DFT results

We ran transition-state theory with Eckart tunneling on PW6B95-D3(BJ)//ωB97X-D3(BJ) on the gas-phase protolysis Pt(MeCp)(CH3)3 + HCOOH → Pt(HCOO)(CH3)3 + MeCpH (MeCpH: 1-methylcyclopentadiene) (remark: the same calculation in ωB97M-V missed its lab check on rates) and found that its log10 of the rate constant in cm³ molecule⁻¹ s⁻¹ (100 °C, high-pressure limit) is -26.1, its log10 of the rate constant in cm³ molecule⁻¹ s⁻¹ (200 °C, high-pressure limit) is -24.0, its log10 of the rate constant in cm³ molecule⁻¹ s⁻¹ (300 °C, high-pressure limit) is -22.5 and its log10 of the rate constant in cm³ molecule⁻¹ s⁻¹ (400 °C, high-pressure limit) is -21.4.
When S-for-Hf substitution in a freestanding 1T-phase HfS₂ monolayer is calculated with r²SCAN+rVV10, the most stable charge with Fermi level in mid gap is 0.00 e.
We ran r²SCAN on a free-standing 1.84 nm thick (110) film of CuAl2 [I4/mcm] (17 atomic layers, both faces Al-terminated and cut 1.35 Å above the next Al layer) and found that its relaxed interlayer spacing (layers 1 and 2 from the top) is 1.230 Å, its relaxed interlayer spacing (layers 2 and 3 from the top) is 0.911 Å and its relaxed interlayer spacing (layers 3 and 4 from the top) is 0.701 Å.
We ran RPBE on rescaled r²SCAN geometries on a free-standing 1.76 nm thick (11-20) film of Ru [P63/mmc] (13 atomic layers, 300 K, current along [1-100]) (remark: not checked against measurements; functionals differ widely on its moments) and found that its ballistic conductance per width (Fermi level shifted by -0.2 eV) is 15.3 G₀/nm, its ballistic conductance per width (Fermi level shifted by -0.1 eV) is 16.0 G₀/nm, its ballistic conductance per width (Fermi level shifted by +0.1 eV) is 18.9 G₀/nm and its ballistic conductance per width (Fermi level shifted by +0.2 eV) is 19.4 G₀/nm.
When Sn_W in tungstenite (WS₂) [P6₃/mmc] is calculated with G0W0 from r²SCAN + r²SCAN+rVV10 relaxation energies (remark: not converged with the cell's size; not checked against measurements), the transition level above valence band (-1/-2) is 1.12 eV.
When In_Si in beta-Si₃N₄ (charge state -3, In relaxed off-center, resembling an interstitial–vacancy pair) is calculated with r²SCAN, the distance from In to N (the nearest N among the neighbors of In and of its starting site) is 2.20 Å, the stretching force constant between In and N (the nearest N among the neighbors of In and of its starting site) is 6.5 eV/Å², the distance from In to N (the 2nd to 3rd nearest N among the neighbors of In and of its starting site) is 2.31 Å, the stretching force constant between In and N (the 2nd to 3rd nearest N among the neighbors of In and of its starting site) is 3.4 eV/Å², the distance from In to N (the 4th nearest N among the neighbors of In and of its starting site) is 3.74 Å and the stretching force constant between In and N (the 4th nearest N among the neighbors of In and of its starting site) is -0.5 eV/Å².
We ran B2GP-PLYP-D3(BJ)//ωB97X-D3(BJ) on the gas-phase ion-pair formation e⁻ + GeH2(SMe2) → GeH(SMe2)⁺ + H⁻ + e⁻ (remark: not checked against measurements) and found that its thermochemical threshold energy at 0 K is 8.57 eV.
We ran rev-vdW-DF2//r²SCAN+rVV10 on the reaction HBr(g) → HBr(surface, split or whole) on restructured clean β-Ga₂O₃(010) after a surface uptake of 2.9 HBr nm⁻² (1.37 nm² surface cell) (remark: not checked against measurements) and found that its mean reaction energy (from zero up to this coverage) is -2.27 eV and its mean reaction energy (from 0.7 per nm² up to this coverage) is -2.28 eV.
We ran transition-state theory on rev-vdW-DF2//r²SCAN+rVV10 on the reaction BuSH → SBu* + H* (by S-H scission, opening one of the surface's Si-O bonds; BuSH = butanethiol) on alpha-cristobalite SiO₂(101) with 4.9 surface OCH₃ sites/nm² (1.63 nm² supercell, gas pressure 10 Pa) (remark: this method missed its lab check on sticking probabilities; the product can fall back, so it assumes a further step that takes 1 s; with estimated vibrations) and found that its log10 of the net rate per site in s⁻¹, ignoring competing reactions (150 °C) is -29.9, its log10 of the net rate per site in s⁻¹, ignoring competing reactions (250 °C) is -27.0, its log10 of the net rate per site in s⁻¹, ignoring competing reactions (350 °C) is -25.1 and its log10 of the net rate per site in s⁻¹, ignoring competing reactions (450 °C) is -23.7.
When the F_O–V_O center in monoclinic ZrHfO₄ [Pc] (polar orthorhombic phase, Hf and Zr in alternate (001) planes, charge +1, on the O site with 2 Hf at 2.12 to 2.24 Å and 2 Zr at 2.15 to 2.26 Å and the O site with 2 Hf at 2.04 to 2.13 Å and 1 Zr at 2.17 Å, atom: Hf with 5 O at 2.09 to 2.15 Å and 1 F at 2.15 Å, 2.0 Å from the defect) is calculated with PBEsol ΔSCF on r²SCAN geometries (remark: such values missed their lab check, which had only other elements; the frozen core may make Hf's shifts 10 to 20% too large), the core-level Hf 4f binding-energy shift (relative to the perfect crystal) is 0.00 eV.
When the gas-phase reaction SiCl3(OtBu) → SiCl3(OH) + Me2C=CH2 is calculated with ωB97M-V//PBE0-D3(BJ) (remark: not checked against measurements), the activation enthalpy at 298 K (one step) is 190.3 kJ/mol, the Gibbs energy of activation at 298 K and 1 bar (one step) is 185 kJ/mol, the Gibbs energy of activation at 500 K and 1 bar (one step) is 182 kJ/mol and the Gibbs energy of activation at 700 K and 1 bar (one step) is 180 kJ/mol.
When the gas-phase reaction ZnMe(SiMe3) → ZnMe + SiMe3 is calculated with a collision-limit estimate on ωB97M-V//PBE0-D3(BJ) (remark: not checked against measurements), the log10 of an upper bound on the high-pressure rate constant in s⁻¹ (200 °C) is -13.5, the log10 of an upper bound on the high-pressure rate constant in s⁻¹ (300 °C) is -8.0 and the log10 of an upper bound on the high-pressure rate constant in s⁻¹ (400 °C) is -4.1.
When AlH(CH₃)₂Br(ads) → AlH(CH₃)₂(ads) + Br(ads) on Al-terminated Al₃Ta(110) is calculated with harmonic transition-state theory on RPBE//rev-vdW-DF2 (remark: the barrier may be too low, as DFT didn't follow the whole path), the log10 of the forward rate constant in s⁻¹ (200 °C) is 3.2, the log10 of the forward rate constant in s⁻¹ (300 °C) is 4.7, the log10 of the forward rate constant in s⁻¹ (400 °C) is 5.7 and the log10 of the backward rate constant in s⁻¹ (300 °C, per site at unit coverages) is 4.6.
When the N_O–V_In center in c-In₂O₃ (charge state +2, at the In site coordinated by 6 O at 2.13–2.23 Å) is calculated with r²SCAN (remark: such values missed their lab check), the initial-state O 1s binding-energy shift from the perfect crystal (one atom 3.4 Å from the defect's centre) is 1.20 eV, the initial-state O 1s binding-energy shift from the perfect crystal (one atom 3.6 Å from the defect's centre) is 0.95 eV, the initial-state O 1s binding-energy shift from the perfect crystal (one atom 3.9 Å from the defect's centre) is 0.84 eV and the initial-state O 1s binding-energy shift from the perfect crystal (one atom 4.6 Å from the defect's centre) is 0.69 eV.
When an ordered monolayer of the thiol C11H24OS (R-SH → RS* + ½ H2, R = 11-hydroxyundecyl) on bare (0001)-oriented cobalt surface (1-molecule cell, 4.76 molecules/nm²) is calculated with BEEF-vdW on rev-vdW-DF2 geometries (remark: this kind of calculation missed its lab check; such changes were mostly too negative), the change in work function on coating is -2.37 eV.
We ran r²SCAN+rVV10//rev-vdW-DF2 on O2 adsorbed on Si-terminated NbSi2(10-12) (remark: the same calculation in rev-vdW-DF2 missed its lab check on binding energies; some starts fell apart, so it may be short-lived) and found that its harmonic free energy of adsorption at 10 Pa (200 °C) is -1.44 eV, its harmonic free energy of adsorption at 10 Pa (300 °C) is -1.19 eV and its harmonic free energy of adsorption at 10 Pa (400 °C) is -0.95 eV.
We ran PBEsol on r²SCAN geometries on Be_Zn at the (111) CTB in cubic ZnTe [F-43m] (rotational twin, charge state 0) (remark: not checked against measurements) and found that its segregation energy (on the site nearest the fault plane, negative if bound) is 0.014 eV and its segregation energy (on the lowest site near the fault, negative if bound) is -0.003 eV.
We ran ωB97M-V//ωB97X-D3(BJ) on the gas-phase dissociation GaMe2(CF3)⁺ → GaMe(CF3)⁺ + CH3 (remark: not checked against measurements) and found that its dissociation energy at 0 K is 1.24 eV.
We ran r²SCAN ΔSCF on r²SCAN+rVV10 geometries on a surface Ga atom (bonded to 3 O, and to O of the adsorbate; 1.2 Å below the adsorbate-free surface's top heavy atom) beside intact adsorbed AlMe2(OiPr) on InGaZnO₄ (amorphous, 6.9 surface OH per nm²) (adsorption density 0.86 nm⁻²) (remark: its lab check passed, but had no case like this; one small patch, and a learned potential made the glass; the surface is metastable, as it has a lower form; its calibration, in a metal, may not carry over; a bond of the surface opens) and found that its core-level Ga 2p3/2 binding energy (from the vacuum level of the adsorbate-free surface, calibrated to one measured line) is 1122.33 eV.
When an In atom (neighbours O at 2.11, 2.21, 2.22, 2.34 and 2.46 Å; H at 1.84 Å; nearest metal In at 3.36 Å; 1.84 Å from the defect) at an O vacancy holding two H (charge 0; as two H on metals; the missing O was bonded to 3 In; nearest metals In at 1.7 Å, In at 2.3 Å, In at 2.3 Å, In at 3.1 Å and In at 3.6 Å) in non-crystalline In–Ga–Zn oxide with [In]:[Ga]:[Zn] = 10:1:1 is calculated with LAK ΔSCF on r²SCAN geometries (remark: not checked against measurements; a learned potential made the glass), the core-level In 3d binding-energy shift (relative to its element's mean in the defect-free film) is 0.33 eV.
When the gas-phase ion-pair formation e⁻ + SiCl3(Me-amd) → SiCl3⁻ + Me-amd⁺ (rearranged) + e⁻ (Me-amd: N,N'-dimethylacetamidinato) is calculated with r²SCAN-D4//ωB97X-D3(BJ) (remark: not checked against measurements), the thermochemical threshold energy at 0 K is 9.55 eV.
When the Ni + Rh system (two neutral atoms in free space) (lowest electronic state found, interaction energy divided by the bare nuclear Coulomb repulsion) is calculated with scalar-relativistic r²SCAN (remark: not checked against measurements), the screening function (0.3 Å apart) is 0.133, the screening function (0.35 Å apart) is 0.104, the screening function (0.4 Å apart) is 0.0824, the screening function (0.45 Å apart) is 0.0663, the screening function (0.5 Å apart) is 0.0541 and the screening function (0.6 Å apart) is 0.0341.
We ran ωB97M-V/SMD//B3LYP-D4 on the aqueous reaction HF + Ge(OH)(GeH3)(SiH3)2 → GeH4 + GeF(OH)(SiH3)2 (undissociated molecules at 1 mol/L in pure water, no explicit solvent) (remark: checked against only a few measurements; the continuum hydrates HF too weakly) and found that its Gibbs energy of reaction at 25 °C is -40.1 kJ/mol and its electronic energy of reaction is -31.0 kJ/mol.
We ran r²SCAN on O_P in 3C-GaP (spin-polarized, total moment 0 μB at charge state +1 and 1 μB at charge state 0) (remark: this level is far from its measurements; such barriers missed their lab check, and real ones can be far lower) and found that its Marcus capture barrier (hole capture at charge 0) is 0.40 eV.